DFT results

zinc tin oxide ZnSnO3 [C2/m], (100) surface plane, 19.0 Å film | PBE+D3 | E_vac − E_CBM: 5.61 eV